DFT results

ScTa2Al4 in I4/mmm, No. 139, Zr_Ta defect, site fraction 1/8; r2SCAN-L (remark: doubtful: it includes the strain energy of another functional's geometry); energy of substitution 0.12 eV
Cu7GaSi2 in I4/mmm, Pb substituting for Ga, 1 in 5; HSE06; energy of substitution 0.76 eV